{"formula": "RbAtF2", "sg": "R-3m", "xc": "r2SCAN shifted to the HSE06 gap + spin-orbit coupling", "long-wavelength refractive index": 1.63, "high-frequency dielectric constant": 2.64, "refractive index n (λ = 589 nm)": 1.67, "Δn (long-wavelength limit)": 0.117, "optical birefringence at 589 nm": 0.106, "direct-transition absorption onset at α = 1 × 10⁴ cm⁻¹ [eV]": 2.94}
{"formula": "ZnCaSrSbAs", "sg": "Cmc2_1", "xc": "r2SCAN+rVV10 shifted to the HSE06 gap", "long-wavelength refractive index": 3.16, "high-frequency dielectric constant": 9.96, "refractive index n (λ = 589 nm)": 3.64, "Δn (long-wavelength limit)": 0.043, "optical birefringence at 589 nm": 0.126, "direct-transition absorption onset at α = 1 × 10⁴ cm⁻¹ [eV]": 1.25}
{"formula": "C32H22O2", "sg": "P-1", "xc": "r2SCAN+rVV10 shifted to the HSE06 gap", "long-wavelength refractive index": 2.09, "high-frequency dielectric constant": 4.38, "refractive index n (λ = 589 nm)": 2.46, "Δn (long-wavelength limit)": 0.696, "optical birefringence at 589 nm": 1.382, "direct-transition absorption onset at α = 1 × 10⁴ cm⁻¹ [eV]": 1.98}
{"formula": "Na2Y(CO3)2(OH)", "sg": "C2/c", "xc": "r2SCAN+rVV10 shifted to the HSE06 gap", "long-wavelength refractive index": 1.60, "high-frequency dielectric constant": 2.57, "refractive index n (λ = 589 nm)": 1.62, "Δn (long-wavelength limit)": 0.069, "optical birefringence at 589 nm": 0.072, "Abbe no.": 64}
{"formula": "RuAgTlF6", "sg": "C2", "xc": "r2SCAN shifted to the HSE06 gap", "long-wavelength refractive index": 1.70, "high-frequency dielectric constant": 2.88, "refractive index n (λ = 589 nm)": 1.74, "Δn (long-wavelength limit)": 0.044, "optical birefringence at 589 nm": 0.055, "direct-transition absorption onset at α = 1 × 10⁴ cm⁻¹ [eV]": 2.48}
{"formula": "Ba5P2O2", "sg": "Ima2", "xc": "r2SCAN+rVV10 shifted to the HSE06 gap", "long-wavelength refractive index": 2.49, "high-frequency dielectric constant": 6.20, "refractive index n (λ = 589 nm)": 3.01, "Δn (long-wavelength limit)": 0.063, "optical birefringence at 589 nm": 0.118, "direct-transition absorption onset at α = 1 × 10⁴ cm⁻¹ [eV]": 1.96}
{"formula": "KTlMgBr4", "sg": "P21/m", "xc": "r2SCAN shifted to the HSE06 gap + spin-orbit coupling", "long-wavelength refractive index": 1.83, "high-frequency dielectric constant": 3.36, "refractive index n (λ = 589 nm)": 1.88, "Δn (long-wavelength limit)": 0.037, "optical birefringence at 589 nm": 0.041, "Abbe no.": 23}
{"formula": "SnAg2Se3", "sg": "Fdd2", "xc": "r2SCAN+rVV10 shifted to the HSE06 gap", "long-wavelength refractive index": 2.92, "high-frequency dielectric constant": 8.54, "refractive index n (λ = 589 nm)": 3.58, "Δn (long-wavelength limit)": 0.104, "optical birefringence at 589 nm": 0.189, "direct-transition absorption onset at α = 1 × 10⁴ cm⁻¹ [eV]": 1.39}
{"formula": "C6H11ClNO2Rh", "sg": "P-1", "xc": "r2SCAN+rVV10 shifted to the HSE06 gap", "long-wavelength refractive index": 1.73, "high-frequency dielectric constant": 2.99, "refractive index n (λ = 589 nm)": 1.77, "Δn (long-wavelength limit)": 0.230, "optical birefringence at 589 nm": 0.251, "Abbe no.": 27}
{"formula": "Cm(CO3)F", "sg": "P-62m", "xc": "r2SCAN shifted to the HSE06 gap", "long-wavelength refractive index": 1.76, "high-frequency dielectric constant": 3.09, "refractive index n (λ = 589 nm)": 1.77, "Δn (long-wavelength limit)": 0.079, "optical birefringence at 589 nm": 0.083, "Abbe no.": 70}
{"formula": "C3H5ClN4O4", "sg": "P2_1/c", "xc": "r2SCAN+rVV10 shifted to the HSE06 gap", "long-wavelength refractive index": 1.72, "high-frequency dielectric constant": 2.95, "refractive index n (λ = 589 nm)": 1.75, "Δn (long-wavelength limit)": 0.071, "optical birefringence at 589 nm": 0.080, "Abbe no.": 27}
{"formula": "As2SeS2", "sg": "P2_1/c", "xc": "r2SCAN+rVV10 shifted to the HSE06 gap", "long-wavelength refractive index": 2.92, "high-frequency dielectric constant": 8.55, "refractive index n (λ = 589 nm)": 3.29, "Δn (long-wavelength limit)": 0.407, "optical birefringence at 589 nm": 0.549, "direct-transition absorption onset at α = 1 × 10⁴ cm⁻¹ [eV]": 2.41, "experimental value": "As2SeS2 (amorphous): refractive index = 2.55 (at 1550 nm)"}
{"formula": "Cu2DyGdO2S2", "sg": "P4mm", "xc": "r2SCAN shifted to the HSE06 gap", "long-wavelength refractive index": 2.50, "high-frequency dielectric constant": 6.27, "refractive index n (λ = 589 nm)": 2.64, "Δn (long-wavelength limit)": 0.100, "optical birefringence at 589 nm": 0.134, "direct-transition absorption onset at α = 1 × 10⁴ cm⁻¹ [eV]": 2.78}
{"formula": "RhNaP2O7", "sg": "P2_1", "xc": "r2SCAN shifted to the HSE06 gap", "long-wavelength refractive index": 1.79, "high-frequency dielectric constant": 3.19, "refractive index n (λ = 589 nm)": 1.82, "Δn (long-wavelength limit)": 0.079, "optical birefringence at 589 nm": 0.096, "Abbe no.": 27}
{"formula": "CoCaP4O12", "sg": "C2/c", "xc": "r2SCAN+U shifted to the HSE06 gap", "long-wavelength refractive index": 1.59, "high-frequency dielectric constant": 2.54, "refractive index n (λ = 589 nm)": 1.61, "Δn (long-wavelength limit)": 0.021, "optical birefringence at 589 nm": 0.022, "Abbe no.": 75}
{"formula": "C9H8N2", "sg": "Pc", "xc": "r2SCAN+rVV10 shifted to the HSE06 gap", "long-wavelength refractive index": 1.78, "high-frequency dielectric constant": 3.17, "refractive index n (λ = 589 nm)": 1.84, "Δn (long-wavelength limit)": 0.292, "optical birefringence at 589 nm": 0.341, "Abbe no.": 17}
{"formula": "HgCu2K2Br6", "sg": "C2/m", "xc": "r2SCAN+rVV10 shifted to the HSE06 gap", "long-wavelength refractive index": 2.16, "high-frequency dielectric constant": 4.67, "refractive index n (λ = 589 nm)": 2.46, "Δn (long-wavelength limit)": 0.165, "optical birefringence at 589 nm": 0.184, "direct-transition absorption onset at α = 1 × 10⁴ cm⁻¹ [eV]": 1.51}
{"formula": "BiErO4", "sg": "C2/c", "xc": "r2SCAN shifted to the HSE06 gap", "long-wavelength refractive index": 2.25, "high-frequency dielectric constant": 5.06, "refractive index n (λ = 589 nm)": 2.43, "Δn (long-wavelength limit)": 0.124, "optical birefringence at 589 nm": 0.136, "direct-transition absorption onset at α = 1 × 10⁴ cm⁻¹ [eV]": 2.31}
{"formula": "Ra2LaNbO6", "sg": "C2/m", "xc": "r2SCAN shifted to the HSE06 gap", "long-wavelength refractive index": 2.07, "high-frequency dielectric constant": 4.29, "refractive index n (λ = 589 nm)": 2.12, "Δn (long-wavelength limit)": 0.008, "optical birefringence at 589 nm": 0.009, "Abbe no.": 31}
{"formula": "Rb2SeBr4Cl2", "sg": "I4/mmm", "xc": "r2SCAN+rVV10 shifted to the HSE06 gap", "long-wavelength refractive index": 2.25, "high-frequency dielectric constant": 5.07, "refractive index n (λ = 589 nm)": 2.50, "Δn (long-wavelength limit)": 0.212, "optical birefringence at 589 nm": 0.361, "direct-transition absorption onset at α = 1 × 10⁴ cm⁻¹ [eV]": 2.85}
{"formula": "RbCsSiTeS2", "sg": "C2/m", "xc": "r2SCAN+rVV10 shifted to the HSE06 gap", "long-wavelength refractive index": 2.01, "high-frequency dielectric constant": 4.05, "refractive index n (λ = 589 nm)": 2.10, "Δn (long-wavelength limit)": 0.203, "optical birefringence at 589 nm": 0.262, "Abbe no.": 16}
{"formula": "HfCs2Cl4F2", "sg": "C2/m", "xc": "r2SCAN+rVV10 shifted to the HSE06 gap", "long-wavelength refractive index": 1.69, "high-frequency dielectric constant": 2.85, "refractive index n (λ = 589 nm)": 1.71, "Δn (long-wavelength limit)": 0.083, "optical birefringence at 589 nm": 0.092, "Abbe no.": 45}
{"formula": "NaKPo", "sg": "Pnma", "xc": "r2SCAN+rVV10 shifted to the HSE06 gap", "long-wavelength refractive index": 2.22, "high-frequency dielectric constant": 4.94, "refractive index n (λ = 589 nm)": 2.56, "Δn (long-wavelength limit)": 0.022, "optical birefringence at 589 nm": 0.062, "direct-transition absorption onset at α = 1 × 10⁴ cm⁻¹ [eV]": 2.04}
{"formula": "TaCrGaO6", "sg": "P4_2nm", "xc": "r2SCAN+U shifted to the HSE06 gap", "long-wavelength refractive index": 2.42, "high-frequency dielectric constant": 5.84, "refractive index n (λ = 589 nm)": 2.74, "Δn (long-wavelength limit)": 0.029, "optical birefringence at 589 nm": 0.059, "direct-transition absorption onset at α = 1 × 10⁴ cm⁻¹ [eV]": 1.82}
{"formula": "CsRa2BiO5", "sg": "Immm", "xc": "r2SCAN shifted to the HSE06 gap", "long-wavelength refractive index": 2.03, "high-frequency dielectric constant": 4.11, "refractive index n (λ = 589 nm)": 2.11, "Δn (long-wavelength limit)": 0.065, "optical birefringence at 589 nm": 0.081, "direct-transition absorption onset at α = 1 × 10⁴ cm⁻¹ [eV]": 2.98}
{"formula": "NbMoS4", "sg": "Pm", "xc": "r2SCAN+rVV10 shifted to the HSE06 gap", "long-wavelength refractive index": 5.16, "high-frequency dielectric constant": 26.6, "refractive index n (λ = 589 nm)": 3.13, "Δn (long-wavelength limit)": 1.930, "optical birefringence at 589 nm": 0.924, "direct-transition absorption onset at α = 1 × 10⁴ cm⁻¹ [eV]": 0.74}
{"formula": "TiSe2O6", "sg": "R3", "xc": "r2SCAN+rVV10 shifted to the HSE06 gap", "long-wavelength refractive index": 2.03, "high-frequency dielectric constant": 4.13, "refractive index n (λ = 589 nm)": 2.10, "Δn (long-wavelength limit)": 0.189, "optical birefringence at 589 nm": 0.209, "Abbe no.": 21}
{"formula": "K5CmO5", "sg": "C2/m", "xc": "r2SCAN shifted to the HSE06 gap", "long-wavelength refractive index": 1.89, "high-frequency dielectric constant": 3.58, "refractive index n (λ = 589 nm)": 2.25, "Δn (long-wavelength limit)": 0.221, "optical birefringence at 589 nm": 0.503, "direct-transition absorption onset at α = 1 × 10⁴ cm⁻¹ [eV]": 2.00}
{"formula": "Na5LiNi2C2O14P2", "sg": "Pm", "xc": "r2SCAN+U shifted to the HSE06 gap", "long-wavelength refractive index": 1.59, "high-frequency dielectric constant": 2.54, "refractive index n (λ = 589 nm)": 1.61, "Δn (long-wavelength limit)": 0.080, "optical birefringence at 589 nm": 0.084, "Abbe no.": 59}
{"formula": "BaSrMgAsP", "sg": "Cmc21", "xc": "r2SCAN+rVV10 shifted to the HSE06 gap", "long-wavelength refractive index": 2.74, "high-frequency dielectric constant": 7.53, "refractive index n (λ = 589 nm)": 3.24, "Δn (long-wavelength limit)": 0.047, "optical birefringence at 589 nm": 0.153, "direct-transition absorption onset at α = 1 × 10⁴ cm⁻¹ [eV]": 1.80}
{"formula": "Bi2CeRb3S6", "sg": "C2/m", "xc": "r2SCAN+rVV10 shifted to the HSE06 gap", "long-wavelength refractive index": 2.26, "high-frequency dielectric constant": 5.12, "refractive index n (λ = 589 nm)": 2.35, "Δn (long-wavelength limit)": 0.149, "optical birefringence at 589 nm": 0.174, "Abbe no.": 20}
{"formula": "Cs2H2F3Cl", "sg": "Fmm2", "xc": "r2SCAN shifted to the HSE06 gap", "long-wavelength refractive index": 1.50, "high-frequency dielectric constant": 2.26, "refractive index n (λ = 589 nm)": 1.51, "Δn (long-wavelength limit)": 0.024, "optical birefringence at 589 nm": 0.024, "Abbe no.": 67}